DFT results

We ran r2SCAN ΔSCF on r2SCAN+rVV10 geometries on a surface Ru atom (bonded to O and 9 Ru, and to C of the adsorbate; 1.0 Å below the adsorbate-free surface's top heavy atom; one of 2 alike) beside the adsorbed product of the step ZnEt2 → ZnEt* + Et* on Ru(0001) surface with a 1/4 ML p(2×2) oxygen adlayer in hcp hollow sites (surface concentration Γ = 0.99 nm⁻²) (remark: its lab check passed, but had no case like this; the product may have lower forms) and found that its Ru 3d5/2 core-level binding energy (CLBE, Fermi-level reference, aligned to one measured peak) is 280.20 eV, its Ru 3d5/2 binding energy shift relative to the substrate peak is 0.20 eV, its initial-state contribution to the substrate-referenced ruthenium 3d5/2 binding-energy shift is 0.20 eV and its relaxation contribution to the Ru 3d5/2 chemical shift with respect to the substrate peak is 0.00 eV.